Computed values

crystal; system; method; remark; molecular adsorption energy (negative if bound) [eV]
bare Mo(110) slab; "MoCl5 adsorbed on a full inhibitor layer of benzotriazole (bound by benzotriazole → C6H5N3*; 2.0 per nm²), cell footprint 1.54 nm²"; r2SCAN+rVV10; "not checked against measurements; the inhibitors move aside, over an unknown barrier"; -3.90
amorphous SiO2 with 4.1 OH per 100 Å² of surface; GeCl4 adsorbed, cell footprint 1.45 nm²; HSE06-D3(BJ)//r2SCAN+rVV10; "not checked against measurements; one patch of a glass that a learned potential made; the reference surface relaxed to a lower form; the slab has a lower form"; -0.77
amorphous Al2O3 with 7.2 OH per 100 Å² of surface; "H2 adsorbed on a full inhibitor layer of bis(dimethylamino)dimethylsilane (bound by SiMe2(NMe2)2 + H* → SiC4H12N* + C2H7N; 1.8 per nm²), cell footprint 1.11 nm²"; r2SCAN+rVV10; "this method missed its lab check on layers' densities and losses; one patch of a glass that a learned potential made; the slab has a lower form"; -0.11
bare W(110) slab; "MoCl5 adsorbed on a full inhibitor layer of 2,2,6,6-tetramethyl-3,5-heptanedione (enol) (bound by Hthd → C11H19O2* + ½ H2; 1.3 per nm²), cell footprint 1.48 nm²"; rev-vdW-DF2//r2SCAN+rVV10; not checked against measurements; -2.38
bare Ru(0001) slab; "tetrakis(dimethylamido)hafnium adsorbed on a full inhibitor layer of methanethiol (bound by MeSH → CH3S* + ½ H2; 6.3 per nm²), cell footprint 1.57 nm²"; rev-vdW-DF2//r2SCAN+rVV10; not checked against measurements; -0.58
a-Si3N4 slab terminated by NH2 (4.3 nm⁻²) and NH (4.3 nm⁻²); (dimethylamino)trimethylsilane adsorbed, cell footprint 1.16 nm²; r2SCAN+rVV10; "not checked against measurements; one patch of a glass that a learned potential made; the slab has a lower form"; -0.71
amorphous HfO2 with 6.7 OH per 100 Å² of surface; "MoCl5 adsorbed on a full inhibitor layer of 3-hexyne (bound by hexyne + H* → C6H11*; 2.5 per nm²), less one molecule per cell,, cell footprint 1.19 nm²"; HSE06-D3(BJ)//r2SCAN+rVV10; "not checked against measurements; one patch of a glass that a learned potential made"; -2.17
pristine TiN(100); "RuO4 adsorbed on a full inhibitor layer of ethanethiol (bound by EtSH → C2H5S* + ½ H2; 5.0 per nm²), cell footprint 1.78 nm²"; r2SCAN+rVV10; "not checked against measurements; the adsorbed precursor is ionized, so this holds only at about one per cell"; -0.72